First-principles data

GdRhP (I4₁md) by PBEsol+U+SOC -> electronic density of states near the Fermi level (within about 0.2 eV) 0.507 states/eV per atom, maximum site-projected spin moment 6.868 Bohr magnetons, largest single-atom μ_orb (magnitude) 0.007 Bohr magnetons
KNaNb₂Se₆ (Cmm2) by DFT (r2SCAN) -> formation energy from the elements -1.00 eV per atom
Al₆NP₄As (P3m1) by MACE-MPA-0 (machine-learned potential) -> average volume per atom 19.5 Å3/atom
Pd₂B (I4/mcm), using the Co₂B cell parameters by hybrid DFT (HSE06) -> elastic stiffness constant C33 1092 GPa, elastic stiffness constant C44 99.72 GPa, isotropic Poisson ratio (VRH) 0.406, isotropic aggregate VP 8.557 km/s, speed of sound (shear waves, polycrystal) 3.405 km/s, θD from the mean sound velocity 559.1 K
BeMg₂SeTe₂ (Imm2) by DFT (r2SCAN) -> average volume per atom 27.3 Å3/atom
Mn₄CrSi₃ (I4/mcm) by SevenNet-0 (machine-learned potential) -> formation energy from the elements -0.39 eV per atom
Ca₂AlNS₂ (Cmc2₁) by evGW0@PBEsol -> calculated band gap 4.39 eV
Be₂Mg₃Se₂Te₃ (R3m), biaxially strained by -1% in the (0001) plane by hybrid DFT (HSE06) -> calculated band gap 2.19 eV
L12 Fe₃Pt, biaxially strained by -0.5% in the (111) plane by LAK -> electronic density of states near the Fermi level (within about 0.2 eV) 0.852 states/eV per atom, average Fermi velocity 3.097 10⁵ m/s, spin polarization P close to the Fermi level -79.12 %, maximum site-projected spin moment 3.145 Bohr magnetons; vs measured: unstrained Fe3Pt (Cu3Au type, Pm-3m): ordered moment = 2.7 μB (for Fe, 4.2 K, atomically ordered)
K₂BiSbO₄ (C2) by MACE-MPA-0+D3(BJ) (machine-learned potential) -> Hill shear modulus 19.54 GPa, Hill Young's modulus EH 48.58 GPa, isotropic Poisson ratio (VRH) 0.243, isotropic aggregate VP 3.302 km/s, speed of sound (shear waves, polycrystal) 1.923 km/s, θD from the mean sound velocity 239.8 K
InZrN₂ (Fd3̄m) by DFT (LDA) (remark: doubtful: it includes the strain energy of another functional's geometry) -> formation energy from the elements -1.06 eV per atom
AsOFCl₂ (P2₁/c), at 2 GPa by r²SCAN+D3(BJ) -> calculated Eg (direct) 3.713 eV
K2SnCl4I2 (I4/mmm) by DFT-PBEsol -> imaginary refractive index (193 nm) 1.076
Fe₅MnSi₂ (P4̄m2) by AM05 -> formation energy from the elements -0.38 eV per atom
Sr₂LuInTe₄ (P2/m), P2/m configuration, 46% heteroatomic pairs by DFT-PBEsol -> average volume per atom 33.2 Å3/atom
Ta₅W₂ (C2/m) by DFT-PBEsol -> average volume per atom 17.0 Å3/atom
NaTaF₆ (P4₂/mcm) by DFT (r2SCAN) -> average volume per atom 13.7 Å3/atom
Rb₂VCl₂Br₄ (I4/mmm), magnetic ordering: UUD by rMS-RPBEl -> maximum site-projected spin moment 1.062 Bohr magnetons, energy with respect to the calculation started from parallel spins 0.023 meV per V atom
Sr₂Mg₂SiGe (P2₁/m) by PET-OMAD-S (machine-learned potential) -> average volume per atom 25.3 Å3/atom
ZnCdSe₄ (P2₁/c), +4.5% [001]/[010] shear strain by hybrid DFT (HSE06) -> calculated band gap 1.54 eV
KMgBiI₆ (P312), biaxially strained by +0.5% in the (0001) plane by r²SCAN+rVV10 -> average volume per atom 42.6 Å3/atom
Ni2AgCuIn8 (P422) by DFT-PBEsol -> calculated band gap 0.00 eV
Ge₄SeTe₃ (Pm) by DFT (LDA) -> mh* (harmonic average over directions) 0.167 m₀
AlB2-type MnB₂ by BLYP (remark: not the ground state) -> magnetization M 0.67 μB/atom; vs measured: saturation moment per atom = 0.19 μB (per Mn atom, corrected for Mn3B4 impurity)
MoAl₈ (I4/mmm) by HISS -> electronic density of states near the Fermi level (within about 0.2 eV) 0.411 states/eV per atom
wolframite-type GaTaO₄, biaxially strained by +2% in the (001) plane by DFT (r2SCAN) -> me* 0.92 m₀
GeI₄ (C2/c) by HSE06+D3 (remark: doubtful) -> me* 1.94 m₀
Mg₂SnS₄ (I4̄2m), biaxially strained by +2.4% in the (100) plane by hybrid DFT (HSE06) -> average volume per atom 26.0 Å3/atom
Ru₂PtNiN (P4/mmm), at 10 GPa by DFT-PBEsol -> elastic stiffness constant C33 476.5 GPa, elastic stiffness constant C44 110.7 GPa, isotropic Poisson ratio (VRH) 0.336, isotropic aggregate VP 6.168 km/s, speed of sound (shear waves, polycrystal) 3.066 km/s, θD from the mean sound velocity 452.8 K
Ni₄InSn₂Sb (I4/mmm) by MACE-MPA-0 (machine-learned potential) (remark: without LO-TO splitting) -> highest optical phonon frequency at Γ 177 cm-1
CdAl₂O₄ (R3m) by SevenNet-0 (machine-learned potential) -> average volume per atom 10.9 Å3/atom
Mn₂CuGaN (P4/mmm) by PET-OMat-S (machine-learned potential) (remark: not the ground state) -> Hill shear modulus 65.30 GPa, Hill Young's modulus EH 170.6 GPa, elastic stiffness constant C11 272.6 GPa, elastic stiffness constant C12 106.4 GPa, elastic stiffness constant C13 84.21 GPa, elastic stiffness constant C33 235.2 GPa